DFT (LDA) run on ordered BeGeP1.5Sb0.5 in C2, monoclinic (remark: doubtful: the gap is so narrow that the bands may be inverted) finished: mean electron mass = 0.31 m_e
DFT-HSE06 run on RaMgSbH in P3m1, trigonal finished: mean electron mass = 0.26 m_e